We ran r²SCAN+rVV10 on CuPrRaS3 (#62) and found that its formation energy is -1.85 eV atom⁻¹.
We ran r²SCAN+rVV10 on the (010) surface of ReAsSe (#31) and found that its E_surf is 1.33 J/m².